[transition-state theory on rev-vdW-DF2//r2SCAN+rVV10] methylated amorphous SiO2 as a model for SiOCH, with 2.8 Si–CH3 nm⁻² and 1.4 OH nm⁻², (dimethylamino)dimethyl(3,3,3-trifluoropropyl)silane adsorbed, 1.45 nm² of surface per supercell (remark: not checked against measurements; one patch of a glass that a learned potential made; the slab may have a lower form): kB T² d ln k_des/dT for molecular desorption at 250 °C = 0.78 eV, 150 °C rate constant for desorption as the intact molecule, as log10(k/s⁻¹) = 9.5, 250 °C rate constant for desorption as the intact molecule, as log10(k/s⁻¹) = 11.3, 350 °C rate constant for desorption as the intact molecule, as log10(k/s⁻¹) = 12.5